{"formula": "GaBiO3", "sg": "P21/c, no. 14", "xc": "AM05", "calculated largest gap near EF [eV]": 3.178, "calculated electronic gap between occupied and empty levels [eV]": 3.178}
{"formula": "Ga2InN2As", "sg": "Imm2, no. 44", "case": "neutral gallium vacancy (next to 4 N), 30-atom supercell, referenced to the pure elements", "xc": "r²SCAN", "defect formation energy [eV]": 2.14}